First-principles data

When Sn3Cd2SeTe4 [R3m] is calculated with PET-MAD-S 1.6 (machine-learned potential), the incompressibility is 45 GPa.

When ε-Ti2N [P4_2/mnm] (shear strain of +1.5% between the [110] and [001] directions) is calculated with PBEsol, the DOS within ~0.2 eV of EF is 0.477 states/eV per atom, the elastic strain energy is 1.267 meV per atom and the shear stress is 2.239 GPa.

When Al3GaO4 [C2] (-1% biaxial strain parallel to (001)) is calculated with MS2 (remark: doubtful), the average electron effective mass is 0.90 m0.

We ran LAK on RuPd5 [C2/m] and found that its DOS within ~0.2 eV of EF is 1.488 states/eV per atom.

We ran PBEsol+DMFT on CoGaAl2 [Cmcm] and found that its largest local d moment surviving at long times in the paramagnet is 0.164 Bohr magnetons, its largest unscreened (instantaneous) d-shell local moment is 1.326 Bohr magnetons and its quasiparticle mass renormalization is 1.269.

We ran r2SCAN on YScTaNbO8 [P2] (under uniaxial strain of +1% in the [100] direction) and found that its mean atomic volume is 12 A^3/atom.

When LiScInAl [Pmmm] is calculated with AM05, the mean atomic volume is 19 A^3/atom.

We ran PBEsol on YMnPdGe2 [I-4m2] and found that its volumetric mass density is 7.532 g/cm³, its ⟨dNN⟩ is 2.593 Å, its lattice parameter a is 4.089 Å, its c lattice constant is 10.43 Å and its average nearest-neighbor distance at the 4-coordinate Pd site is 2.470 Å.

When Ca2MgAg4Cd3 [P-4m2] is calculated with PET-MAD-S 1.6 (machine-learned potential), the formation enthalpy is -0.2 eV per atom.

When IrCuMgGa [I-4m2] is calculated with PET-MAD-S 1.6 (machine-learned potential), the formation enthalpy is -0.4 eV per atom.

We ran PBEsol on CdSnCl6 [R-3] and found that its modulus of rigidity (Hill average) is 14.84 GPa, its Hill Young's modulus EH is 37.52 GPa, its C11 is 40.99 GPa, its C12 is 12.46 GPa and its C13 is 20.65 GPa.

We ran PBEsol on MgHg2Cd2Te5 [R3m] (at the lattice parameters of MgHg2Zn2Te5) and found that its theoretical band gap is 0.3 eV.